Simulation summary

MACE-MPA-0 (machine-learned potential) predicts that an O substitutional on N (O_N) in MAX-phase Ti2AlN (1 in 8) has a substitution energy of -1.16 eV.
PET-OMat-S (machine-learned potential) gives a Sn substitutional on As (Sn_As) in LiBeAs (P4/nmm) (1 in 8) a substitution energy of 1.92 eV.
vdW-DF-cx gives Y substituting for Ba in BaSrO2 (P4/mmm) (1 in 8) (remark: doubtful: it includes the strain energy of another functional's geometry) a substitution energy of -1.04 eV.
PBE gives O substituting for C in Ta2W3CN4 (P-6m2) (1 in 4) (remark: doubtful: it includes the strain energy of another functional's geometry) a substitution energy of -2.34 eV.
PBEsol gives a Pb substitutional on Sn (Pb_Sn) in MgCu2Sn (P6_3/mmc) (1 in 6) (remark: doubtful: it includes the strain energy of another functional's geometry) a substitution energy of 0.75 eV.
PBEsol gives a P substitutional on N (P_N) in wurtzite gallium nitride (P6_3mc) (1 in 18) a substitution energy of 2.31 eV.
r2SCAN gives a S substitutional on I (S_I) (site 1 of 2) in Sc8P3I3 (P-1) (1 in 6) (remark: doubtful: it includes the strain energy of another functional's geometry) a substitution energy of -3.91 eV.
LAK gives Ga substituting for Si (next to 1 Ge and 3 Si) in GeSi3 (P3m1) (1 in 27) (remark: doubtful: it includes the strain energy of another functional's geometry) a substitution energy of 0.54 eV.